1. Cd3Al3SbAs2Se3 in Cm: AM05 effective mass of electrons 0.09 mₑ
2. CuSbS in C2/m, pressure: 3 GPa: AM05 min. optical phonon freq. at Γ (imag. as negative) 40.62 cm⁻¹
3. ZrPbO4 in I-4m2: DFT (PBEsol) (remark: without LO-TO splitting) highest optical phonon frequency at Γ 644 cm⁻¹
4. Ga2S3 in R-3c: DFT (PBEsol) theoretical E_g (direct) 0.775 eV [lab value: Ga2S3 (Cc): band gap = 3.2 eV]
5. Ti2RhC in P63/mmc: r2SCAN+SOC average volume per atom 13 Å3/atom
6. SrHg2Ga2 in I4/mmm: MACE-MPA-0 (machine-learned potential) (remark: without LO-TO splitting) highest optical phonon frequency at Γ 128 cm⁻¹
7. BaCaBiBr in R-3m: PET-MAD-S 1.6 (machine-learned potential) elastic tensor component C44 18.98 GPa, ν_H 0.284, speed of sound (longitudinal, polycrystalline) 3.045 km s⁻¹, shear sound speed (polycrystalline) 1.672 km s⁻¹, Θ_D (elastic) 162.5 K
8. HfTiMo2 in Fm-3m: HSE06 hybrid DFT theoretical band gap 0.0 eV
9. CdHgS2 in I-42d: DFT (PBEsol) (remark: without LO-TO splitting) highest optical phonon frequency at Γ 284 cm⁻¹
10. NiTaO4 in I-4m2: HISS (remark: doubtful: a missing or small moment may come from starting with too little spin, or none) DOS near E_F (about ±0.4 eV) 0.128 states/eV per atom
11. B4P2AsSb in P3m1: DFT (PBEsol) min. optical phonon freq. at Γ (imag. as negative) 90.68 cm⁻¹
12. LaTiC in Pmmn: DFT (PBEsol) (remark: without LO-TO splitting) highest optical phonon frequency at Γ 576 cm⁻¹
13. BeZnTe2 in Pmn21: DFT (PBEsol) (remark: without LO-TO splitting) highest optical phonon frequency at Γ 489 cm⁻¹
14. Mg3Sc4Ta in P4/mmm: PET-OMat-S (machine-learned potential) bulk modulus 54 GPa
15. SnSi3Ge3C in Cm: r2SCAN+SOC ΔH_f 0.3 eV atom⁻¹
16. CoPtSi2 in Pmc21: AM05 DOS near E_F (about ±0.2 eV) 0.232 states/eV per atom
17. Mg3Cd2HgSe6 in P3m1: DFT (PBEsol) bulk modulus 50 GPa
18. Ag2CdGeTe2Se2 in C2, ε_biax = +0.75% in the (100) plane: HSE06 hybrid DFT theoretical E_g (direct) 0.714 eV, strain energy per atom 0.466 meV per atom, direction-averaged in-plane stress σ_ip (positive for tension) 0.331 GPa
19. RbZnSbCl6 in P312: DFT (PBEsol) min. optical phonon freq. at Γ (imag. as negative) 18.82 cm⁻¹, ε_∞ (isotropic average) 3.261, polarization-averaged long-wavelength refractive index 1.806, n_e − n_o -0.232
20. Ba2Zn4Bi3P in C222, +3% biaxial strain in the (001) plane, other dimensions held: r2SCAN meta-GGA (remark: without LO-TO splitting) highest optical phonon frequency at Γ 172 cm⁻¹
21. PtRh2Cu in Cmmm: HSE03 DOS near E_F (about ±0.2 eV) 0.983 states/eV per atom, mean carrier speed at the Fermi energy 4.087 10⁵ m/s
22. Sr2GeO4 in P21/m, pressure: 4 GPa: r2SCAN meta-GGA theoretical E_g (direct) 4.661 eV
23. rhombohedral KNbO3 in R3m, [11-20] axis strained by +4.5%, remaining dimensions unchanged: DFT (PBEsol) strain energy per atom 15.78 meV per atom, axial stress under uniaxial loading (tensile positive) 8.454 GPa
24. Nb2Ru3Co in R-3m, on the lattice of Nb2Fe3Co: HSE06 hybrid DFT theoretical band gap 0.0 eV